compound; symmetry; system; method; remark; result
LaAg4Al3; R-3m; -; PET-OMat-S (machine-learned potential); -; lowest optical phonon frequency at Γ (imaginary shown as negative) 56.70 cm^-1
UNiP2; P4/nmm; -; PET-OMat-S (machine-learned potential); without LO-TO splitting; ω_max(Γ) 354 cm^-1
Hf₃Co; No. 63; -; PET-OMat-S (machine-learned potential); -; atomic volume 19 Å³/atom
VW₃Se₈; No. 25; biaxially strained by -1% in the (010) plane; HSE06+D3(BJ); -; DOS near E_F (about ±0.4 eV) 0.171 states/eV per atom
C6Al2Cl10N2S4; P-1; at 1 GPa; rVV10; -; harmonic mean of the directional hole effective masses 2.727 m0
monoclinic CaGe₂O₅; -; biaxially strained by +1.2% in the (100) plane; r²SCAN; -; m_e* 0.34 m0
Sr2Ca2AsBiO; I4mm; -; r²SCAN; -; m_e* 0.23 m0
CrAu2; Pnma; at 6 GPa; HSE06; -; "DOS near E_F (about ±0.4 eV) 0.341 states/eV per atom; largest local spin magnetic moment μ_spin 4.044 μ_B"
Ta2V; I4/mmm; -; HSE06; -; ΔH_f 0.0 eV per atom
ordered Ga₀.₇₅Al₀.₂₅Te₀.₂₅Se₀.₇₅; No. 156; at 4 GPa; HSE06+D3; -; m_e* 0.39 m0
AlGaNAs; No. 25; Pmm2-ordered, unlike-pair fraction 22%; PBEsol; -; ΔH_f -0.4 eV per atom
Pb₅SnS₅Se; No. 6; -; HSE06; -; computed E_g^dir 0.277 eV
Cu2GeO3; Cc; -; r²SCAN; doubtful: the gap is so narrow that the bands may be inverted; harmonic mean of the directional hole effective masses 3.625 m0
HfTa₄Fe; No. 12; -; r2SCAN+rVV10; -; "DOS near E_F (about ±0.2 eV) 1.011 states/eV per atom; spin polarisation of the electronic states near the Fermi level 0.70 %; largest local spin magnetic moment μ_spin 1.778 μ_B"
Ni₄In₂SnSb; No. 6; in the unit cell of Cu₄In₂SnSb; r²SCAN; -; DOS near E_F (about ±0.2 eV) 0.574 states/eV per atom
PbGe₇SeTe₇; No. 8; under uniaxial strain of -1.5% in the [100] direction; PBEsol; -; atomic volume 26 Å³/atom
MgCuSSe; No. 160; -; vdW-DF-C09; -; DOS near E_F (about ±0.2 eV) 0.619 states/eV per atom
PtRe₂Se₂Te₄; No. 187; -; r²SCAN; -; computed energy band gap 0.0 eV
Cu₂ZnSi₂; No. 12; -; PBEsol; -; atomic volume 14 Å³/atom
ordered Hf₂.₅Ti₀.₅CN₂; No. 12; biaxially strained by +0.5% in the (001) plane; r²SCAN; -; "DOS near E_F (about ±0.4 eV) 0.274 states/eV per atom; energy difference ΔE with respect to the unstrained lattice 1.026 meV/atom; mean in-plane stress (negative in compression) 3.053 GPa"
Na₂TlPS₄; No. 121; -; optPBE-vdW; -; m_e* 1.63 m0
La₂NiAl₄Ge₂; No. 139; biaxially strained by +1.2% in the (100) plane; r²SCAN; -; "lattice constant c 20.21 Å; mass per unit volume 5.318 g/cm3; mean NN distance 2.687 Å; shortest La–neighbor distance in the first coordination shell 3.080 Å; maximum first-shell bond length around lanthanum 3.300 Å; ε_⊥ (normal to the (100) plane) -0.694 %"
InGa₂; No. 139; -; LDA (VWN); -; "DOS near E_F (about ±0.2 eV) 0.420 states/eV per atom; mean magnitude of the group velocity on the Fermi surface 12.98 10⁵ m/s"
C5H5FBrN; P21/m; at 6 GPa; HSE06+D3; -; "maximum first-shell bond length around nitrogen 1.056 Å; volume change -24.70 %"
PbHgTe2; P4/mmm; -; PET-OMat-S (machine-learned potential); -; atomic volume 32 Å³/atom
TiSiC2; P63mc; +2.4% shear strain between [0001] and [11-20]; PBEsol; doubtful; "one-third of the trace of the high-frequency dielectric tensor 15.14; static refractive index n(0) averaged over directions 3.891"
RuNi3Cu3Al; R3m; -; r²SCAN; -; atomic volume 12 Å³/atom
Pd2Cu2Ag3; Cm; +3% biaxial strain in the (010) plane; PET-OMAD-S (machine-learned potential); -; atomic volume 15 Å³/atom
NiO (nickel oxide); -; nanosheet; LDA; -; magnetic moment 0.5 μ_B/atom
CaMgCu2Sb2; P-3m1; -; MACE-MPA-0 (machine-learned potential); -; lowest optical phonon frequency at Γ (imaginary shown as negative) 52.30 cm^-1
CaP4; P21/c; -; LDA; doubtful: the gap is so narrow that the bands may be inverted; m_e* 0.73 m0
C₆H₅IN₂; No. 2; -; r2SCAN+D3(BJ); doubtful; m_e* 3.82 m0